r2SCAN gives PbAcO2F [P21/m] a mean Bader basin volume (Pb) of 32.2 Å³, a mean Bader basin volume (Ac) of 23.2 Å³, a mean Bader basin volume (O) of 16.1 Å³ and a mean Bader basin volume (F) of 17.7 Å³.
r2SCAN+rVV10 predicts that monoclinic Ba₂PbSbAs [P2₁/m] has a mean Bader basin volume (Ba) of 31.6 Å³, a mean Bader basin volume (Pb) of 39.1 Å³, a mean Bader basin volume (Sb) of 50.0 Å³ and a mean Bader basin volume (As) of 42.4 Å³.